Computed values

- MoRu₃ (P6̄m2, #187): DFT-r2SCAN electron-phonon coupling strength 0.82, share of the total EPC constant due to the three lowest-frequency phonon branches 39 %, Tc 8.6 K, Tc (anisotropic) 8.9 K, critical temperature Tc estimated with McMillan's equation 8.9 K, superconducting transition temperature from the Allen–Dynes formula 9.2 K
- NaZr₂AsTe₂ (R3̄m, #166): PBEsol + SOC electron-phonon coupling strength 0.45, share of the total EPC constant due to the three lowest-frequency phonon branches 38 %, Tc 0.51 K, Tc (anisotropic) 0.61 K, critical temperature Tc estimated with McMillan's equation 0.59 K, superconducting transition temperature from the Allen–Dynes formula 0.60 K
- Y₂Ni₃PdGe₄ (P4̄m2, #115): DFT-r2SCAN electron-phonon coupling strength 0.44, share of the total EPC constant due to the three lowest-frequency phonon branches 24 %, Tc 0.48 K, Tc (anisotropic) 0.61 K, critical temperature Tc estimated with McMillan's equation 0.56 K, superconducting transition temperature from the Allen–Dynes formula 0.57 K
- YNi2Si2 (I4/mmm): DFT-r2SCAN electron-phonon coupling strength 0.38, share of the total EPC constant due to the three lowest-frequency phonon branches 36 %, Tc 0.26 K, Tc (anisotropic) 0.32 K, critical temperature Tc estimated with McMillan's equation 0.30 K, superconducting transition temperature from the Allen–Dynes formula 0.30 K